harmonic transition-state theory on RPBE//rev-vdW-DF2 gives breakdown of Mo(CH2CHCH2)(CO)2 already adsorbed on molybdenum (321) into Mo(CO)2* and CH2CHCH2* (remark: the barrier may be far too high, as the path may not begin at the reactant's lowest pose; DFT didn't follow the whole path) a log10 of the forward rate coefficient in s⁻¹ at 200 °C of 2.6, a log10 of the forward rate coefficient in s⁻¹ at 300 °C of 4.4, a log10 of the forward rate coefficient in s⁻¹ at 400 °C of 5.7 and a log10 k$_{b}$ (s⁻¹ per site, unit coverages) at 300 °C of 1.8.
harmonic transition-state theory on optB88-vdW//rev-vdW-DF2 predicts that the reaction N2H4* → NH2NH* + H* on Rh(211) (remark: the same calculation in rev-vdW-DF2 missed its lab check on barriers) has a log10 of the forward rate coefficient in s⁻¹ at 200 °C of 7.0, a log10 of the forward rate coefficient in s⁻¹ at 300 °C of 8.1, a log10 of the forward rate coefficient in s⁻¹ at 400 °C of 8.8, a log10 k$_{b}$ (s⁻¹ per site, unit coverages) at 300 °C of 4.5 and a log₁₀ of the surface reaction probability per collision from the gas phase at 300 °C of 0.0.
harmonic transition-state theory on r2SCAN+rVV10//rev-vdW-DF2 predicts that SiCl$_{3}$OH_ads → SiCl$_{2}$OH_ads + Cl_ads on silicon-terminated tetragonal WSi$_{2}$(112) (remark: the same calculation in rev-vdW-DF2 missed its lab check on barriers) has a log10 of the forward rate coefficient in s⁻¹ at 200 °C of 4.1, a log10 of the forward rate coefficient in s⁻¹ at 300 °C of 5.5, a log10 of the forward rate coefficient in s⁻¹ at 400 °C of 6.4, a log10 k$_{b}$ (s⁻¹ per site, unit coverages) at 300 °C of -6.6 and a log₁₀ of the surface reaction probability per collision from the gas phase at 300 °C of -6.6.
harmonic transition-state theory on optB88-vdW//rev-vdW-DF2 predicts that the surface step CHCHCHCHC* + O* → CCHCHCHC* + OH* on the (10$\bar{1}$1) face of ruthenium (remark: the same calculation in rev-vdW-DF2 missed its lab check on barriers) has a 200 °C forward rate constant per site at unit coverages, log10(k/s⁻¹) of 0.2, a 300 °C forward rate constant per site at unit coverages, log10(k/s⁻¹) of 2.5, a 400 °C forward rate constant per site at unit coverages, log10(k/s⁻¹) of 4.1 and a log10 k$_{b}$ (s⁻¹ per site, unit coverages) at 300 °C of 4.4.
harmonic transition-state theory on r2SCAN+rVV10//rev-vdW-DF2 gives the Ir(111) surface reaction step Zn(C2H5)(s) + IrCl3(s) → Zn(C2H5)Cl(s) + IrCl2(s), with (s) denoting an adsorbed surface species (remark: the same calculation in rev-vdW-DF2 missed its lab check on barriers) a 200 °C forward rate constant per site at unit coverages, log10(k/s⁻¹) of 5.4, a 300 °C forward rate constant per site at unit coverages, log10(k/s⁻¹) of 6.7 and a 400 °C forward rate constant per site at unit coverages, log10(k/s⁻¹) of 7.6.
harmonic transition-state theory on r2SCAN+rVV10//rev-vdW-DF2 gives the reaction Ti(cyclo[CCHCHCHCH])(N(CH3)2)3* → Ti(N(CH3)2)3* + cyclo[CCHCHCHCH]* on Si-terminated C54-TiSi2(111) (remark: the same calculation in rev-vdW-DF2 missed its lab check on barriers; the surface itself rearranges; DFT didn't follow the whole path) a log10 of the forward rate coefficient in s⁻¹ at 200 °C of 3.5, a log10 of the forward rate coefficient in s⁻¹ at 300 °C of 5.0, a log10 of the forward rate coefficient in s⁻¹ at 400 °C of 6.1 and a log10 k$_{b}$ (s⁻¹ per site, unit coverages) at 300 °C of 4.2.
harmonic transition-state theory on r2SCAN+rVV10//rev-vdW-DF2 predicts that SiH$_{2}$OC(CH$_{3}$)(CHC(CH$_{3}$)(O))* → acac* + SiH$_{2}$* on the Si-terminated (011) surface of MnP-type RhSi (b < a < c) (acac: acetylacetonate) (remark: the same calculation in rev-vdW-DF2 missed its lab check on barriers) has a log10 of the forward rate coefficient in s⁻¹ at 200 °C of 1.4, a log10 of the forward rate coefficient in s⁻¹ at 300 °C of 3.8, a log10 of the forward rate coefficient in s⁻¹ at 400 °C of 5.5 and a log10 k$_{b}$ (s⁻¹ per site, unit coverages) at 300 °C of 10.6.
harmonic transition-state theory on r2SCAN+rVV10//rev-vdW-DF2 gives the reaction Al(CH$_{3}$)$_{2}$Cl* + TiF$_{4}$* → Al(CH$_{3}$)$_{2}$ClF* + TiF$_{3}$* on the Al-terminated Al$_{3}$Ti(110) surface (remark: the same calculation in rev-vdW-DF2 missed its lab check on barriers; an adsorbate has partly split; only an estimate, as no saddle converged) a 200 °C forward rate constant per site at unit coverages, log10(k/s⁻¹) of 0.8, a 300 °C forward rate constant per site at unit coverages, log10(k/s⁻¹) of 2.7 and a 400 °C forward rate constant per site at unit coverages, log10(k/s⁻¹) of 4.1.